* OH surface species on a CoSi2(111) slab with silicon termination: optB88-vdW//rev-vdW-DF2 (remark: the same calculation in rev-vdW-DF2 missed its lab check) formation energy (against H2O(g) and H2(g)) -0.76 eV
* surface-bound Al(N(CH3)2)3I on Al3Ta(110) with aluminum termination: RPBE//rev-vdW-DF2 (remark: the same calculation in rev-vdW-DF2 missed its lab check) formation energy (against Al(s), CH4(g), NH3(g), HI(g) and H2(g)) 4.66 eV